compound  symmetry  system  method  result
Pt<sub>2</sub>Sn<sub>2</sub>S<sub>7</sub>Te  #8  +5.4% shear strain between [001] and [010]  r2SCAN meta-GGA  E<sub>strained</sub> − E<sub>unstrained</sub> 4.823 meV per atom; shear stress 1.224 GPa
ordered Mg<sub>0.5</sub>Zn<sub>0.5</sub>Te  #26  -2.4% biaxial strain in the (100) plane  vdW-DF-C09  V/N 30.7 Å³ per atom
SnPtCa  #129  -  r2SCAN meta-GGA  formation energy per atom -0.82 eV per atom
AgPN<sub>2</sub>  #122  -  DFT-LDA  elastic tensor component C<sub>13</sub> 180.0 GPa; elastic tensor component C<sub>33</sub> 295.0 GPa; elastic tensor component C<sub>44</sub> 108.3 GPa; ν<sub>H</sub> 0.323; polycrystalline longitudinal sound velocity 7.142 km s⁻¹; polycrystalline shear wave velocity 3.652 km s⁻¹